(001)-oriented ZrBi surface in #198, d_slab = 5.8 Å
functional: r²SCAN
work function φ: 4.40 eV